Computed values

compound, system, theory, remark, "Eb (positive if bound) vs. interstitial H 6.3 Å into amorphous In₃GaZn₂O₈, EF at the valence band maximum of amorphous In₃GaZn₂O₈ [eV]", "binding energy (positive if bound) relative to interstitial H 6.3 Å into the amorphous In₃GaZn₂O₈, Fermi level at mid-gap of amorphous In₃GaZn₂O₈ [eV]", "Eb(H) referenced to H interstitial 6.3 Å inside a-In₃GaZn₂O₈, bound > 0, EF = EC of a-In₃GaZn₂O₈ [eV]"
near-interface Sn_In plus H in an a-HfO₂/a-In₃GaZn₂O₈ stack, 3.1 Å into the a-In₃GaZn₂O₈ from interface 1, HSE06, one site in one model; not checked against measurements, -0.32, -0.32, -0.32